{"compound": "Au₂N₂C₂SO", "space_group": "Pm, #6", "method": "rev-vdW-DF2", "average Au-site bond length (2 nearest neighbors) [angstrom]": 2.030}
{"compound": "BaAuN (barium gold nitride)", "space_group": "C2/c, #15", "method": "r2SCAN", "average Au-site bond length (2 nearest neighbors) [angstrom]": 2.082}